DFT results

Co2PtAl4 (R3m), R3m site ordering, fraction of unlike pairs = 50%
functional: LDA
remark: doubtful: it includes the strain energy of another functional's geometry
E_rel (reference: R-3m ordering, 100% unlike pairs): -40.14 meV/atom

MnFeCo4Ga2 (R-3m), R-3m site ordering, fraction of unlike pairs = 50%
functional: BEEF-vdW
remark: doubtful: it includes the strain energy of another functional's geometry
E_rel (reference: R-3m ordering, 100% unlike pairs): 43.27 meV/atom